| crystal | system | method | remark | activation barrier (from the adsorbed state) [eV] |
|---|---|---|---|---|
| wurtzite CoO(0001) with 5.7 bridging OH per nm² (a model of cobalt's native oxide) | reaction aniline → NHPh* + H* (by N-H scission), 1.40 nm² cell | HSE06-D3(BJ)//r2SCAN+rVV10 | r2SCAN+rVV10 missed its lab check on barriers; a lower path may exist; includes a rearrangement of the surface | 1.05 |